r²SCAN+rVV10 with HSE06's edges predicts that Ca4Sn3Ge (Pmm2) (partner: GaN(10-10), face: (0 0 1)) has an electron Schottky barrier in contact with GaN(10−10) from r2SCAN+rVV10 using HSE06 band edges of 0.99 eV and a p-type Schottky barrier height on GaN(10−10) (r2SCAN+rVV10 with HSE06 band edges) of 2.26 eV.
r²SCAN+rVV10 with HSE06's edges predicts that β-molybdenum monoboride (Cmcm, #63) (partner: GaN(10-10)) has an electron Schottky barrier in contact with GaN(10−10) from r2SCAN+rVV10 using HSE06 band edges of 1.19 eV and a p-type Schottky barrier height on GaN(10−10) (r2SCAN+rVV10 with HSE06 band edges) of 2.06 eV.
r²SCAN+rVV10 with HSE06's edges gives eta-Ti3N2 (R-3m, #166) (partner: GaN(10-10), face: (0 0 1)) an electron Schottky barrier in contact with GaN(10−10) from r2SCAN+rVV10 using HSE06 band edges of 1.29 eV and a p-type Schottky barrier height on GaN(10−10) (r2SCAN+rVV10 with HSE06 band edges) of 1.96 eV.
r²SCAN+rVV10 with HSE06's edges gives CrB-type zirconium monosilicide an electron Schottky barrier in contact with GaN(10−10) from r2SCAN+rVV10 using HSE06 band edges of 1.42 eV and a p-type Schottky barrier height on GaN(10−10) (r2SCAN+rVV10 with HSE06 band edges) of 1.82 eV.